Calculated properties

We ran r2SCAN+rVV10 on the La6SiP2Se3(11-2) surface (space group C2/m) (top layer La6SiP2Se3, then La6SiP2Se3) and found that its outward relaxation of surface P atoms relative to the slab center is -0.04 Å, its outward relaxation of surface Se atoms relative to the slab center is 0.08 Å and its outward relaxation of surface Si atoms relative to the slab center is 0.04 Å.
We ran r2SCAN meta-GGA on the (100) surface of LaGe (space group Cmcm) (ending in LaGe over LaGe) and found that its outward relaxation of surface Ge atoms relative to the slab center is -0.07 Å.
We ran r2SCAN+rVV10 on the Cu2SO4(111) surface (space group Fddd) (top layer Cu, then O) and found that its outward relaxation of surface Cu atoms relative to the slab center is -0.61 Å.
We ran r2SCAN+rVV10 on the C10H18N2O7(010) surface (space group Pc) (top layer H (out of CHO), then O (out of CO), HO (out of H2O), H (out of H2O), CH, C (out of CO), CO (out of CHO) and C) and found that its outward relaxation of surface H atoms relative to the slab center is -0.01 Å.
When the (001) surface of NbS2F2 (space group P-1) (ending in S over SF2) is calculated with r2SCAN+rVV10, the outward relaxation of surface S atoms relative to the slab center is 0.02 Å.
We ran r2SCAN meta-GGA on the AgCuS(010) surface (space group Pnma) (top layer AgCuS, then AgCuS) and found that its outward relaxation of surface Ag atoms relative to the slab center is -0.10 Å, its outward relaxation of surface Cu atoms relative to the slab center is -0.67 Å and its outward relaxation of surface S atoms relative to the slab center is 0.37 Å.
We ran r2SCAN meta-GGA on the antipolar orthorhombic HfO2(121) surface (top layer O, then 4 O) and found that its outward relaxation of surface O atoms relative to the slab center is -0.08 Å.
We ran r2SCAN+U on the (001) surface of Ba3Mo2O7 (space group I4/mmm) (ending in O over Ba) and found that its outward relaxation of surface O atoms relative to the slab center is -0.02 Å.
When the Ba3V2Se8(01-15) surface (space group R-3m) (top layer 3 Se, then Se) is calculated with r2SCAN+rVV10, the outward relaxation of surface Se atoms relative to the slab center is 0.03 Å.
We ran r2SCAN+rVV10 on the (001) surface of C12H12Cl4Cu2N6 (space group C2/c) (ending in H over CH, H (out of CuH), C (out of C2H), C, Cl, N, C, CH (out of C2H), Cu (out of CuH), C and NH2Cl) and found that its outward relaxation of surface H atoms relative to the slab center is 0.20 Å.
When the Ho2Al(101) surface (space group Pnma) (top layer Ho, then Al and 2 Ho) is calculated with r2SCAN meta-GGA, the outward relaxation of surface Ho atoms relative to the slab center is -0.07 Å.
We ran r2SCAN meta-GGA on the CsCl-type MgRh(110) surface (space group Pm-3m) (top layer MgRh, then MgRh) and found that its outward relaxation of surface Rh atoms relative to the slab center is -0.12 Å and its outward relaxation of surface Mg atoms relative to the slab center is 0.07 Å.
We ran r2SCAN meta-GGA on the Sc2In(10-10) surface (space group P6_3/mmc) (top layer a half layer of Sc, then ScIn) and found that its outward relaxation of surface Sc atoms relative to the slab center is -0.36 Å.
When the CaPd2Ge2(103) surface (space group I4/mmm) (top layer Pd, then Ge) is calculated with r2SCAN meta-GGA, the outward relaxation of surface Pd atoms relative to the slab center is -0.36 Å.
We ran r2SCAN meta-GGA on the (100) surface of LiTiO(PO4) (space group Pnma) (ending in O over O, Ti, O2P and O) and found that its outward relaxation of surface O atoms relative to the slab center is 0.03 Å.
When the PBr7(011) surface (space group Pnma) (top layer Br, then 2 Br) is calculated with r2SCAN+rVV10, the outward relaxation of surface Br atoms relative to the slab center is -0.37 Å.
When the Mg2ZnIn(102) surface (space group P4/mmm) (top layer Mg, then ZnIn) is calculated with r2SCAN meta-GGA, the outward relaxation of surface Mg atoms relative to the slab center is 0.01 Å.
When the UPb(101) surface (space group I4_1/amd) (top layer U, then Pb) is calculated with r2SCAN meta-GGA, the outward relaxation of surface U atoms relative to the slab center is -0.65 Å.
We ran r2SCAN meta-GGA on the SrRh2P2(001) surface (space group I4/mmm) (top layer a half layer of Sr, then P) and found that its outward relaxation of surface Sr atoms relative to the slab center is -0.41 Å.
We ran r2SCAN meta-GGA on the (011) surface of Pt2Mo-type VNi2 (space group Immm) (ending in Ni over V) and found that its outward relaxation of surface Ni atoms relative to the slab center is -0.04 Å.
When the BaBi2S4(130) surface (space group Cmcm) (top layer BaS, then 2 S) is calculated with r2SCAN+rVV10, the outward relaxation of surface S atoms relative to the slab center is 0.18 Å and the outward relaxation of surface Ba atoms relative to the slab center is -0.12 Å.
When the La2Rh3Ir(10-11) surface (space group R-3m) (top layer a half layer of Rh, then La) is calculated with r2SCAN meta-GGA, the outward relaxation of surface Rh atoms relative to the slab center is -0.12 Å.
When the TiW(001) surface (space group Pmmn) (top layer 2 Ti, then TiW) is calculated with r2SCAN meta-GGA, the outward relaxation of surface Ti atoms relative to the slab center is -0.12 Å.
When the Ba2As(001) surface (space group I4/mmm) (top layer a half layer of Ba, then As) is calculated with r2SCAN+rVV10, the outward relaxation of surface Ba atoms relative to the slab center is -0.27 Å.
We ran r2SCAN meta-GGA on the CuFe2InSe4(001) surface (space group I-42m) (top layer a half layer of Fe, then 2 Se) and found that its outward relaxation of surface Fe atoms relative to the slab center is -2.52 Å.
We ran r2SCAN meta-GGA on the (0001) surface of hcp Cd (space group P63/mmc) (ending in Cd over Cd) and found that its outward relaxation of surface Cd atoms relative to the slab center is -0.12 Å.
We ran r2SCAN meta-GGA on the YMn4Al8(110) surface (space group I4/mmm) (top layer a half layer of Mn, then 2 Al) and found that its outward relaxation of surface Mn atoms relative to the slab center is 0.11 Å.
When the (0001) surface of La2YMg6 (space group P6/mmm) (ending in half a plane of La2Y over 6 Mg) is calculated with r2SCAN meta-GGA, the outward relaxation of surface La atoms relative to the slab center is -0.10 Å and the outward relaxation of surface Y atoms relative to the slab center is -0.22 Å.
When the HfNi2Si2(101) surface (space group I4/mmm) (top layer a half layer of Hf, then Ni) is calculated with r2SCAN meta-GGA, the outward relaxation of surface Hf atoms relative to the slab center is -0.40 Å.
When the CaY5Se6(001) surface (space group C2/m) (top layer a half layer of CaY2, then 3 Se) is calculated with r2SCAN meta-GGA, the outward relaxation of surface Y atoms relative to the slab center is -0.25 Å and the outward relaxation of surface Ca atoms relative to the slab center is -0.03 Å.
We ran r2SCAN meta-GGA on the stannite Cu2MgSnS4(102) surface (top layer Cu2MgSnS4, then Cu2MgSnS4) and found that its outward relaxation of surface Mg atoms relative to the slab center is -0.41 Å, its outward relaxation of surface Cu atoms relative to the slab center is -0.53 Å and its outward relaxation of surface Sn atoms relative to the slab center is -0.71 Å.
When the (011) surface of Zr3TiBi2 (space group Immm) (ending in half a plane of Ti over Bi) is calculated with r2SCAN meta-GGA, the outward relaxation of surface Ti atoms relative to the slab center is -0.54 Å.